Calculated properties

With PBEsol, we obtain for CaBaHfZrO6 (Pm) (remark: doubtful: the cell and its end members may not have kept one structure) a ΔE_mix vs. Amm2 CaBaHf2O6 and Amm2 CaBaZr2O6 of 0.603 meV/atom.